Calculated properties

With r²SCAN shifted to the HSE06 gap, we obtain for ZrNbO4 (C2/m, no. 12) a b-axis refractive index at 589 nm of 2.03, a 589 nm refractive index along an indicatrix axis inclined at 19° to a of 2.10 and a refractive index at 39° from [001] at a wavelength of 589 nm of 3.10.